{"formula": "Se2S", "sg": "P21", "case": "at 300 K", "xc": "r2SCAN+rVV10", "phonon thermal conductivity (κ_ph) [W/m-K]": 1.5, "k_L (no isotope scattering) [W/m-K]": 1.5, "lattice thermal conductivity of a polycrystal with 100 nm grains [W/m-K]": 1.3, "lattice contribution to the thermal diffusivity [mm²/s]": 1.0, "constant-volume heat capacity [MJ/(m³ K)]": 1.44, "anharmonic phonon linewidth as a percentage of phonon frequency (weighted by heat capacity)": 3.3}
{"formula": "NiO₆P₂", "sg": "C2/c", "xc": "r2SCAN+U and HSE06", "ε_inf": 2.79, "ionic dielectric constant": 3.05, "refractive index n": 1.67, "optical birefringence": 0.018, "sub-bandgap reflectance": 0.063, "α_el [Å³ per formula unit]": 8.91}
{"formula": "alpha-O₈P₂Zn₃", "xc": "r2SCAN", "formation energy [eV per atom]": -2.13, "lab value": "O8P2Zn3 (phase not stated): formation enthalpy -2.306 eV/atom (298 K)"}
{"formula": "Li₂SO₄·H₂O", "sg": "P2₁", "xc": "r2SCAN", "gravimetric heat capacity at constant volume (298 K) [J/g·K]": 1.14}